Calculated properties

r2SCAN with half a core hole gives an O atom (of a hydroxyl; neighbours Ga at 1.91 Å (which has 5 O), Ga at 2.08 Å (5 O), In at 2.52 Å (6 O); H at 0.978 Å; 0.98 Å from the defect) at interstitial H (charge +1; as a hydroxyl; nearest metals Ga at 2.4 Å, In at 2.4 Å, Ga at 2.6 Å, Ga at 2.6 Å and In at 2.8 Å) in a-In-Ga-O (cation ratio In:Ga = 2:1) (broadening of 1 eV, energy axis shifted so the ZnO peak matches experiment) (remark: such values missed their lab check; a learned potential made the glass; includes a lasting rearrangement of the glass) an onset of the O K-edge absorption (where the cross-section reaches 0.25 Mb) of 534.09 eV, a centroid of the O K-edge absorption (over 528 to 548 eV) of 540.19 eV, a peak energy of the O K-edge absorption (1st of 2 peaks) of 537.2 eV and a peak energy of the O K-edge absorption (2nd of 2 peaks) of 541.2 eV.
rev-vdW-DF2 gives SiH3Cl on NbSi2(10-12) with Si termination and an Nb precoverage of 16.9 per nm² (surface cell area 1.53 nm²) (remark: an adsorbed state may be short-lived; it may split as it lands; the layer has a lower arrangement that the search missed; the layer is metastable) a shortest bond from adsorbate Si to surface Nb of 2.54 Å, a shortest bond from adsorbate H to surface Nb of 1.91 Å, a longest Si-H bond length within the adsorbate of 1.71 Å and a Si-Cl bond length within the adsorbate of 2.09 Å.
DFT-r2SCAN gives a Ga atom (bonded to 4 O; 3.83 Å from the defect) at an O vacancy with one H 2.3 Å away (charge -1; as H on metal; the missing O was bonded to 3 In; the metals nearest to the vacant site are In at 1.5 Å, In at 1.9 Å, In at 2.3 Å, In at 3.1 Å and In at 3.5 Å) in amorphous In-Ga-Zn oxide (In:Ga:Zn = 10:1:1) (remark: such values missed their lab check; a learned potential made the glass; it may ionize in a larger cell; metals trap two of the electrons, and in HSE06 such forms are almost never as stable as charge +1; the sign means little, as η is near 1) a quadrupole coupling C_Q of ⁷¹Ga of 14.0 MHz and a field-gradient asymmetry η of 0.94.
rev-vdW-DF2 predicts that the reaction TiCpCl3* + Si* → TiCpCl2* + SiCl* on Si/Ti-terminated Ti5Si3(0001) (remark: this method missed its lab check; the program warned about an electronic state) has an activation barrier from the separately adsorbed reactants of 1.44 eV.
DFT-r2SCAN gives K on Hf's site in HfZrO4 (space group P21) (an ordered alloy) a Bader charge of the K atom (defect charge +2) of 0.84 e, a Bader charge of the K atom (defect charge +1) of 0.83 e, a Bader charge of the K atom (defect charge -1) of 0.82 e and a Bader charge of the K atom (defect charge -3) of 0.79 e.
r2SCAN ΔSCF on r2SCAN+rVV10 geometries predicts that a C atom (bonded to 3 H and C; one of 6 alike) of intact adsorbed Mo(NtBu)2(NMe2)2 on clean Cu(111) (θ = 0.67 nm⁻²) (remark: not checked against measurements; the hole is probably overscreened in this small cell; a charge-transfer final state, so the main line may lie higher) has a core-level C 1s binding-energy shift (relative to C bonded to 3 H and C in gaseous Mo(NtBu)2(NMe2)2, after adding the adsorbate-free surface's work function) of 0.20 eV and a final-state (screening) part of the C 1s shift (relative to C bonded to 3 H and C in gaseous Mo(NtBu)2(NMe2)2, after adding the adsorbate-free surface's work function) of -1.41 eV.
r2SCAN+rVV10 predicts that layered hexagonal phase of ZnO containing sodium at 8.33% and indium at 8.33% of the cation sites, constrained to stay flat (unstressed, disorder represented by a single Zn40Na4In4O48 quasirandom cell) has a volume per cation site of 23.30 Å³ and a c/a ratio of 1.286.
DFT-HSE06 predicts that Fe_Hf in polar orthorhombic HfO2 (space group No. 29) (remark: this charge state isn't settled) has a distance from the Fe atom to its nearest neighbour, O (charge +4) of 1.78 Å, a displacement of the Fe atom from the lattice site (charge +4) of 0.50 Å, a distance from the Fe atom to its nearest neighbour, O (charge 0) of 1.80 Å, a displacement of the Fe atom from the lattice site (charge 0) of 0.30 Å, a distance from the Fe atom to its nearest neighbour, O (charge -1) of 1.93 Å and a displacement of the Fe atom from the lattice site (charge -1) of 0.18 Å.
PBEsol on r2SCAN geometries gives vacancy-assisted nickel migration in hafnium carbide HfC (space group No. 225) (on the Hf sublattice, in a pair with one Hf vacancy) (remark: not checked against measurements; a lower path may be missing; activation energies built on it missed their lab check) a migration barrier (in all three dimensions) of 5.24 eV and a top of the highest hop in which the guest moves (above the lowest guest-vacancy pair) of 3.84 eV.
optB88-vdW//rev-vdW-DF2 gives H abstraction from CH3OH* forming CH2OH* and H* on Rh(111) functionalized with 1.3 acac per nm² (1.57 nm² cell, acac: acetylacetonate) (remark: the same calculation in rev-vdW-DF2 missed its lab check on clean surfaces' barriers; any barrier to entering the layer is left out) an energy of the transition state relative to the gas-phase reactant of -0.15 eV.
DFT-HSE06 predicts that the Be_Al–V_As center in cubic AlAs (ground-state structure at each charge state q) (remark: not checked against measurements) has a relaxation volume (charge 0) of -22.3 Å³, a slope of the formation energy with tensile biaxial strain in the (001) plane (charge 0) of 111 meV/%, a slope of the formation energy with tensile strain under uniaxial stress along [110] (charge 0, minimum over orientations) of 20 meV/% and a slope of the formation energy with tensile strain under uniaxial stress along [110] (charge 0, maximum over orientations) of 88 meV/%.
PW6B95-D3(BJ)//ωB97X-D3(BJ) gives the ligand redistribution SiH2I2(g) + Ga(CH3)3(g) → SiHI2CH3(g) + GaH(CH3)2(g) (remark: not checked against measurements) an activation enthalpy at 298 K (from separated reactants, singlet path) of 74.1 kJ/mol.
DFT-r2SCAN predicts that an In atom (bonded to 5 O; 2.97 Å from the defect) at interstitial H (charge +1; as a hydroxyl; nearest metals Ga at 2.5 Å, Zn at 2.6 Å, In at 3.0 Å, Zn at 3.0 Å and Zn at 3.1 Å) in amorphous 1:3:6 indium-gallium-zinc oxide (remark: such values missed their lab check, which had only other elements; a learned potential made the glass) has a quadrupole coupling C_Q of ¹¹⁵In of 461 MHz and a field-gradient asymmetry η of 0.28.
HISS predicts that a silicon vacancy (V_Si) near the interface of SiO2 with (110)-oriented Si0.75Ge0.25 coherently strained to silicon (0.8 Å into Si0.75Ge0.25 from interface 2, site bonded to 1 O + 3 Si, E_F at the Si0.75Ge0.25 VBM, against Si) (remark: one site in one model; includes a wider rearrangement of the stack; its rebonding leaves an atom further out short of a bond; not checked against measurements) has a formation energy (charge +1) of 3.31 eV.
DFT-HSE06 predicts that Al on Si's site next to a vacancy of C in 3C-SiC (space group F-43m) (3C polytype, charge 0, spin 1/2, about Cs symmetry, nucleus: C with 4 Si at 1.86 to 1.89 Å, 4.88 Å from the atom with the most spin, mean of 2 alike) has an isotropic ¹³C hyperfine coupling a of 24.4 MHz, an axial ¹³C hyperfine coupling b (A∥ = a + 2b) of 3.53 MHz, a net spin on the atom (in its Voronoi cell) of 0.037 electrons, a net s spin on the atom (in its PAW sphere) of 0.004 electrons and a net p spin on the atom (in its PAW sphere) of 0.018 electrons.
DFT-r2SCAN predicts that the Ga_Al–Sc_Al center in wurtzite AlN (charge 0, atom: N with 2 Al at 1.87 Å, 1 Ga at 1.93 Å and 1 Sc at 2.07 Å, 1.9 Å from the defect) has a Bader charge of N (ground state) of -2.07 e and a change in the Bader charge of N (from the perfect crystal) of 0.34 e.
ωB97M-V//ωB97X-D3(BJ) predicts that the gas-phase ion-pair formation e⁻ + Cr(CO)5(NH3) → Cr(CO)4(NH3)⁻ + CO⁺ + e⁻ (remark: not checked against measurements) has a thermochemical threshold energy at 0 K of 14.69 eV.
r2SCAN with HSE06 band edges predicts that Br_Sb in Al8SbAs7 (space group No. 216) (alloy with an ordered atomic arrangement) has a transition level above valence band (+2/0) of 1.36 eV and a transition level below conduction band (+2/0) of 0.29 eV.
LDA on r2SCAN+rVV10 geometries predicts that a short-circuited Ru(0001)/HfO2(111)/Ru(0001) capacitor with a polar Pca2_1 film (6 cation planes thick, hcp Ru strained to fit the film, abrupt single-domain model, polarization counted from cubic fluorite, with 1/2 O removed and 1/2 N added for each outermost cation at its top interface, polarized toward the top interface) (remark: not checked against measurements) has a shift of the top interface's electron barrier from the stoichiometric interface's of -0.35 eV.
r2SCAN-D4/SMD//B3LYP-D4 with 12 explicit outer waters gives the reaction [Y(C6H5O7)(H2O)5](aq) ⇌ [Y(C6H4O7)(H2O)5]⁻(aq) + H⁺(aq) (ligand, in any protonation state: citrate) (remark: the same calculation in ωB97M-V/SMD missed its lab check; the method's mean absolute error on like measurements is 2.6 log units) a pKa at 25 °C of 7.2.
HISS + transition-state theory with r2SCAN prefactors predicts that interstitial molecular O2 in low-density amorphous InGaZnO4 (ρ = 5.24 g/cm³) (mean over sites next to voids) (remark: a learned potential made the glass; not checked against measurements; only 4 of 8 sites gave a value; it may sooner change its charge at most sites; a lower hop is often missed; one hop doesn't show how mobile it is) has a log10 of the lowest-barrier hop's rate per second (charge 0, O2 moves to another place, at 100 °C) of -17.4, a log10 of the lowest-barrier hop's rate per second (charge 0, O2 moves to another place, at 250 °C) of -9.3 and a log10 of the lowest-barrier hop's rate per second (charge 0, O2 moves to another place, at 400 °C) of -4.9.
HSE06-D3(BJ)//r2SCAN+rVV10 with a ωB97M-V cluster correction gives the reaction O-SnMe(NMe2)2* + NH3 → O-SnMe(NH2)(NMe2)* + HNMe2 (co-reactant's ligand exchange; following O-H* + SnMe(NMe2)3 → O-SnMe(NMe2)2* + HNMe2; the grafted Sn is bonded to one O of the surface) on hydroxylated α-cristobalite SiO2(101) (single silanols, 4.9 OH/nm²) (1.63 nm² supercell) (remark: not checked against measurements) an adsorption energy before reaction (negative if bound) of -0.64 eV, a reaction energy (from the separated reactants to the separated products) of 0.01 eV, a reaction energy (from the separated reactants to the adsorbed products, before desorption) of -0.88 eV and a desorption energy of the gaseous product of 0.89 eV.
G0W0@ωB97X-D3(BJ)//ωB97X-D3(BJ) gives gaseous As(NH2)2 (name: diamidoarsenic) (remark: not checked against measurements) a binding energy of occupied level 1 (counted from the highest, with levels of like energy grouped) of 7.1 eV, a binding energy of occupied level 2 (counted from the highest, with levels of like energy grouped) of 9.3 eV, a binding energy of occupied level 3 (counted from the highest, with levels of like energy grouped) of 9.8 eV, a binding energy of occupied level 4 (counted from the highest, with levels of like energy grouped) of 10.9 eV, a binding energy of occupied level 5 (counted from the highest, with levels of like energy grouped) of 11.6 eV and a binding energy of occupied level 6 (counted from the highest, with levels of like energy grouped) of 12.2 eV.
r2SCAN+rVV10 gives the band of the bend of SH bonded to Hf and Zn (the 4th highest in wavenumber of 4 such; one mode per cell) at the reacting site after the step S-H* + HfCl4 → S-HfCl3* + HCl on (110) face of zinc-blende ZnS covered with one H2S per outermost zinc atom, with one in three molecules dissociated into SH and H (cell area 1.2 nm²) (remark: not checked against measurements; the product may have lower forms; less sure, as it couples to atoms that were held) an infrared intensity (per cell, field normal to the surface) of 1.0 km/mol.